Crystal & System & Theory & Remark & Chain tilt angle from the surface normal [deg] \\
\hline
clean W(110) & ordered monolayer of the sulfonic acid C4H10O3S (R-SO3H → RSO3* + ½ H2, R = butyl), 3.54 molecules per nm², 1 per cell & rev-vdW-DF2 & this kind of calculation missed its lab check; such tilts were far too large & 70 \\